Task: estimate the DFT-r2SCAN result for tetragonal Sc2Y2La in No. 127.
Answer: optical dielectric constant (real part, 633 nm) -4.2 and optical dielectric constant (imaginary part, 633 nm) 22

Task: estimate the DFT-r2SCAN result for orthorhombic Sc4SnCBi in No. 63.
Answer: optical dielectric constant (real part, 633 nm) 9.4 and optical dielectric constant (imaginary part, 633 nm) 17

Q: What does DFT-r2SCAN give for tetragonal RuLaSbO in No. 129?
A: The optical dielectric constant (real part, 633 nm) is 1.6 and the optical dielectric constant (imaginary part, 633 nm) is 19.

Task: estimate the DFT-r2SCAN result for NaLuPd6O8 in Pm-3.
Answer: optical dielectric constant (real part, 633 nm) 1.0 and optical dielectric constant (imaginary part, 633 nm) 14

Task: estimate the DFT-r2SCAN result for trigonal InPd3Mg2 in No. 164.
Answer: optical dielectric constant (real part, 633 nm) -8.4 and optical dielectric constant (imaginary part, 633 nm) 4.7

Q: What does DFT-r2SCAN give for Ir2CuGa2 in P4/mbm?
A: The optical dielectric constant (real part, 633 nm) is -3.1 and the optical dielectric constant (imaginary part, 633 nm) is 20.

Q: What does DFT-r2SCAN give for monoclinic AuMg3Sr in No. 11?
A: The optical dielectric constant (real part, 633 nm) is -14 and the optical dielectric constant (imaginary part, 633 nm) is 13.

Q: What does DFT-r2SCAN give for orthorhombic Ag4Ca3Ba3 in No. 38?
A: The optical dielectric constant (real part, 633 nm) is -7.4 and the optical dielectric constant (imaginary part, 633 nm) is 8.1.

Task: estimate the r2SCAN+rVV10 result for tetragonal Cu2YSb2O4S2 in No. 139.
Answer: optical dielectric constant (real part, 633 nm) 7.7 and optical dielectric constant (imaginary part, 633 nm) 2.6

Q: What does DFT-r2SCAN give for monoclinic Al3Pd in No. 11?
A: The optical dielectric constant (real part, 633 nm) is -7.9 and the optical dielectric constant (imaginary part, 633 nm) is 29.

Q: What does DFT-r2SCAN give for tetragonal SnNi7P2 in No. 139?
A: The optical dielectric constant (real part, 633 nm) is -4.6 and the optical dielectric constant (imaginary part, 633 nm) is 17.

Task: estimate the DFT-r2SCAN result for Pd3B in Pnma.
Answer: optical dielectric constant (real part, 633 nm) -8.0 and optical dielectric constant (imaginary part, 633 nm) 19

Task: estimate the DFT-r2SCAN result for Nb6IrSn in Pm-3.
Answer: optical dielectric constant (real part, 633 nm) -6.7 and optical dielectric constant (imaginary part, 633 nm) 31

Q: What does DFT-r2SCAN give for tetragonal Ga2ZnCoLa in No. 123?
A: The optical dielectric constant (real part, 633 nm) is 5.8 and the optical dielectric constant (imaginary part, 633 nm) is 20.

Q: What does DFT-r2SCAN give for hexagonal Pd2La2AsP in No. 187?
A: The optical dielectric constant (real part, 633 nm) is 8.2 and the optical dielectric constant (imaginary part, 633 nm) is 21.

Task: estimate the DFT-r2SCAN result for hexagonal Sc4C2BiP in No. 187.
Answer: optical dielectric constant (real part, 633 nm) 8.0 and optical dielectric constant (imaginary part, 633 nm) 12

Task: estimate the DFT-r2SCAN result for Ca4In3 in R-3m.
Answer: optical dielectric constant (real part, 633 nm) -8.1 and optical dielectric constant (imaginary part, 633 nm) 16

Task: estimate the DFT-r2SCAN result for tetragonal ScCaB12 in No. 123.
Answer: optical dielectric constant (real part, 633 nm) 9.5 and optical dielectric constant (imaginary part, 633 nm) 5.3

Q: What does DFT-r2SCAN give for tetragonal RhFeZr4 in No. 97?
A: The optical dielectric constant (real part, 633 nm) is -6.1 and the optical dielectric constant (imaginary part, 633 nm) is 22.

Q: What does DFT-r2SCAN give for hexagonal Ga6Cu4La in No. 187?
A: The optical dielectric constant (real part, 633 nm) is -17 and the optical dielectric constant (imaginary part, 633 nm) is 28.

Task: estimate the DFT-r2SCAN result for cubic IrFe4Ta in No. 216.
Answer: optical dielectric constant (real part, 633 nm) 1.7 and optical dielectric constant (imaginary part, 633 nm) 32

Task: estimate the DFT-r2SCAN result for tetragonal GaIn3Pt12 in No. 123.
Answer: optical dielectric constant (real part, 633 nm) 6.2 and optical dielectric constant (imaginary part, 633 nm) 41

Task: estimate the DFT-r2SCAN result for TiPd8Sb2 in Immm.
Answer: optical dielectric constant (real part, 633 nm) -5.2 and optical dielectric constant (imaginary part, 633 nm) 27

Q: What does DFT-r2SCAN give for orthorhombic Au6CuPd5 in No. 71?
A: The optical dielectric constant (real part, 633 nm) is -7.1 and the optical dielectric constant (imaginary part, 633 nm) is 16.